| formula | symmetry | measured | theory | remark | result |
|---|---|---|---|---|---|
| BeCdO6Si2 | C222 | - | r²SCAN | without LO-TO splitting | highest phonon wavenumber at q = 0 (without LO–TO splitting) 1065 cm-1 |
| MoPdPt | Imm2 | - | r²SCAN | - | mass per unit volume 14.71 g/cm^3; formation energy with respect to competing phases -2 meV/atom; cohesive energy per atom 5.38 eV atom⁻¹; DOS(EF) 0.65 per eV per atom |
| NiGa | P6/mmm | NiGa (B2, Pm-3m): formation enthalpy -91 kJ/mol | r²SCAN | - | heat of formation -0.40 eV atom⁻¹ |
| BeHgSc2 | Fm-3m | - | PBEsol | - | atomic volume 18.6 A^3/atom |
| N3Br (bromine azide) | Pmc21 | - | r2SCAN+D4 | - | net magnetic moment μ 0.00 μB per atom |
| InLiSe4Sn | I-4 | - | r2SCAN+rVV10 | - | atomic volume 27.3 A^3/atom |
| PrCoO3 | R-3c | - | PBEsol | - | full-QHA αV/3 at 300 K (PBEsol) 10.9 ppm/K; fraction of the positive contribution to thermal expansion canceled by modes with negative Grüneisen parameters at 300 K (PBEsol) 0.0 % |
| Hf3Pt3Sb4 | I-43d | - | r²SCAN | - | net magnetic moment μ 0.00 μB per atom |